Computed values

alpha-quartz silica (space group P3221), germanium-germanium pair (Ge_Si–Ge_Si), charge -1, spin 1/2, about C1 symmetry, nucleus: O with 1 Si at 1.58 Å and 1 Ge at 1.80 Å, 1.8 Å from the atom with the most spin by HSE06 (remark: this charge is never the stable one) → p-orbital spin population in the atom's PAW sphere 0.012 electrons